{"compound": "Zr8CN7", "space_group": "P4/mmm", "system": "neutral O interstitial, 32-atom cell", "method": "DFT (PBEsol)", "electronic DOS in a window of about ±0.4 eV centered on the Fermi energy [states/eV per atom]": 0.269}
{"compound": "CuO7Rb4Si2", "space_group": "P-1", "system": "sulfur at the oxygen position (S_{O}) (site 3 of 4), 1-in-14 replacement", "method": "r2SCAN meta-GGA", "substitutional energy [eV]": 2.54}
{"compound": "AgBS2", "system": "(100)-oriented film, roughly 13 angstroms thick, using the ordered phase's crystallographic axes, outermost sulfur atoms replaced by selenium", "method": "DFT (PBEsol)", "average nearest-neighbor distance ⟨dNN⟩ [Å]": 1.992, "geometric thickness (center to center of the outermost atoms) [Å]": 11.85, "distance from a substituent to the closest unsubstituted atom of the slab [Å]": 1.923}
{"compound": "Hf3S2SeTe3", "system": "neutral selenium antisite on the tellurium site (Se_{Te}) in a sheet, 36 atoms per supercell", "method": "r2SCAN+D3(BJ)", "E_vac − E_VBM [eV]": 5.01}
{"compound": "Ru4FeAl5 intermetallic", "space_group": "P4/mmm", "system": "(110)-oriented surface, 8.4 Å slab", "method": "HSE06 hybrid DFT", "magnetic moment per atom [μ_B/atom]": 0.33}
{"compound": "Ni3Sn", "space_group": "P63/mmc", "method": "revTPSS", "remark": "doubtful: the average over energy may be far from the value at the Fermi level itself, and can even change the other way", "electronic DOS in a window of about ±0.4 eV centered on the Fermi energy [states/eV per atom]": 0.829}
{"compound": "TaRuCu2 intermetallic", "space_group": "I4/mmm", "system": "(100)-oriented surface, 3.6 Å slab", "method": "N12", "calculated bandgap energy [eV]": 0.00}
{"compound": "TaNb2W4Cr intermetallic", "space_group": "C2/m", "method": "HSE06 hybrid DFT", "electronic DOS in a window of about ±0.4 eV centered on the Fermi energy [states/eV per atom]": 0.498}